Computed values

The reaction AlCH3(g) + H* → AlH(CH3)* (insertion in a surface bond) at a surface Si atom on H-covered 4H-SiC(0001) (0.98 nm² cell) was studied in transition-state theory on ωB97M-V//r²SCAN+rVV10 with a CCSD(T) cluster correction (remark: not checked against measurements), where its log10 of the rate of crossing the barrier in s⁻¹ (from the gas at 1 Torr, per free site, 1100 °C) equals 0.6, its log10 of the rate of crossing the barrier in s⁻¹ (from the gas at 1 Torr, per free site, 1350 °C) equals 1.0 and its log10 of the rate of crossing the barrier in s⁻¹ (from the gas at 1 Torr, per free site, 1600 °C) equals 1.3.